DFT results

| Crystal | Case | Theory | Remark | CQ(⁹¹Zr) [MHz] |
|---|---|---|---|---|
| monoclinic ZrO2 | Sc-Nb pair (Sc_{Zr}–Nb_{Zr}), charge -1, spin 1/2, about C1 symmetry, nucleus: Zr with 7 O at 2.04 to 2.29 Å, 3.41 Å from the atom with the most spin | r2SCAN on HSE06 geometries | not checked against measurements | -24.1 |